First-principles data

N12 run on magnesium indium oxide (MgIn₃O) [Pm-3m, cubic] finished: near-Fermi-level density of states (DOS, window half-width ≈ 0.2 eV) = 0.442 states/eV per atom, C11 = 37.40 GPa, C12 = 46.56 GPa, C44 = -1.41 GPa
PBEsol on HSE06 bands with spin–orbit coupling run on MgZrN2 [I41/amd] finished: basal-plane μp at 300 K = 162.8 cm²/Vs, hole mobility μh along [001] at 300 K = 137.5 cm²/Vs, ⟨μh⟩ in the strained plane (300 K) = 162.8 cm²/Vs, hole drift mobility perpendicular to the plane of strain (T = 300 K) = 137.5 cm²/Vs
r2SCAN+D4 run on potassium aluminum phosphide (K₃AlP₂) [Ibam, orthorhombic] finished: low-frequency dielectric constant = 10.0
DFT (PBEsol) run on Mg₄Zn₄S₇Se [P3m1, trigonal] finished: formation energy per atom = -1.07 eV/atom
DFT (PBEsol) run on Rb2BaSrSb2 [P-4m2] (remark: doubtful) finished: low-frequency dielectric constant = 10.1
r2SCAN+D3(BJ) run on Ti₃S₃Se₂Te [R3, rhombohedral] finished: near-Fermi-level density of states (DOS, window half-width ≈ 0.2 eV) = 0.257 states/eV per atom
SevenNet-0 (machine-learned potential) run on V-Rh-Au compound V₄RhAu₃ [I4/mmm, tetragonal] finished: formation energy per atom = -0.03 eV/atom
DFT (r2SCAN) run on Ba-Mg-Zn compound BaMgZn₂ [Fm-3m, cubic] finished: near-Fermi-level density of states (DOS, window half-width ≈ 0.2 eV) = 0.672 states/eV per atom, mean carrier speed at the Fermi energy = 4.173 10⁵ m/s, Drude ħω_p (rms average over x, y and z) = 3.698 eV, direction-averaged resistivity scaling figure of merit (ρ0λ) = 18.87 10⁻¹⁶ Ω m²
optB88-vdW run on ScNbS4 [P2/c] finished: directionally averaged hole effective mass (harmonic mean) = 0.289 m_0
rSCAN run on SrCrF6 [P312] finished: computed band-gap energy = 0.58 eV
HISS run on Nb2RuAg [P4/mmm] finished: near-Fermi-level density of states (DOS, window half-width ≈ 0.2 eV) = 0.602 states/eV per atom, mean carrier speed at the Fermi energy = 6.068 10⁵ m/s, G_VRH = 77.20 GPa, E_VRH = 207.1 GPa, C11 = 260.8 GPa, C12 = 209.6 GPa
MACE-MPA-0 (machine-learned potential) run on SnSiO4 [P2221] finished: formation energy per atom = -2.20 eV/atom
DFT (PBEsol) run on Cd4S3Se [I4/mmm], -1% uniaxial strain along [100] finished: mean atomic volume = 20.2 Å³ per atom
DFT (r2SCAN) run on Cs₂Ag₂HfSe₃S [P1, triclinic] finished: mean atomic volume = 31.6 Å³ per atom
DFT-LDA run on indium gallium arsenide (In₅GaAs₆) [P-4m2, tetragonal] finished: mean atomic volume = 26.7 Å³ per atom
hybrid DFT (HSE06) run on magnesium manganese phosphide (MgMn₂P₂) [P-3m1, trigonal] (remark: doubtful) finished: bulk elastic modulus = 69 GPa